Calculated properties

formula  system  functional  remark  net growth per cycle of aluminum at a deposition temperature of 200 °C [atoms/nm²]  net growth per cycle of nickel at a deposition temperature of 200 °C [atoms/nm²]  net growth per cycle of aluminum at a deposition temperature of 300 °C [atoms/nm²]  net growth per cycle of nickel at a deposition temperature of 300 °C [atoms/nm²]
thermal ALD of NiAl on Al-terminated NiAl(100) from Ni(EtCp)2, then Al(CH3)3, then H2  doses: 10 Pa for 2 s then 100 Pa for 10 s then 100 Pa for 10 s, with 5 s purges  a mean-field microkinetic model on optB88-vdW//rev-vdW-DF2 (worse than guessing on published processes)  this model missed its lab check; the model has no sink for the precursor's carbon, so any that stays limits growth; no growth of NiAl, with solid C favoured; that may be false, as this functional puts deposition too far uphill  0.00  0.00  0.00  0.00